{"formula": "amorphous In-Ga-Zn oxide (In:Ga:Zn = 4:1:1)", "case": "In atom (bonded to 6 O at 2.06 to 2.33 Å) (the lower in coupling of 2 such), defect-free, quenched sample 4", "xc": "LAK on r2SCAN geometries", "remark": "such values missed their lab check, which had only other elements; a learned potential made the glass", "¹¹⁵In NMR quadrupolar coupling parameter C_Q [MHz]": -242}
{"formula": "a-InGaZnO4 model prepared by cooling at 270 K/ps", "case": "In atom (bonded to 5 O; 3.81 Å from the defect) at an O vacancy holding one H (charge +1; as H on metal; the missing O was bonded to 2 In, 1 Ga and 1 Zn; nearest metals Ga at 1.8 Å, In at 2.2 Å, In at 2.3 Å, Zn at 2.4 Å and In at 3.6 Å)", "xc": "HSE06 on r2SCAN geometries", "remark": "such values missed their lab check, which had only other elements; a learned potential made the glass; the sign means little, as η is near 1", "¹¹⁵In NMR quadrupolar coupling parameter C_Q [MHz]": 256}